Calculated properties

Compound  Case  Method  Remark  Quadrupole coupling C_Q of ⁶⁷Zn [MHz]
amorphous In-Zn-O with In:Zn = 1:2  Zn atom (bonded to 5 O; 3.18 Å from the defect) at an O vacancy (charge +2; the missing O was bonded to 2 In and 2 Zn; nearest metals Zn at 2.3 Å, Zn at 2.3 Å, In at 2.7 Å, In at 3.0 Å and Zn at 3.0 Å)  LAK on r2SCAN geometries  such values missed their lab check; a learned potential made the glass  19.1
amorphous Ga-Zn-O with Ga:Zn = 1:5  Zn atom (bonded to 4 O; 3.94 Å from the defect) at an O vacancy (charge 0; the missing O was bonded to 1 Ga and 3 Zn; nearest metals Zn at 1.4 Å, Zn at 1.8 Å, Zn at 1.9 Å, Ga at 3.0 Å and Zn at 3.4 Å)  LAK on r2SCAN geometries  such values missed their lab check; a learned potential made the glass; includes a lasting rearrangement of the glass  18.8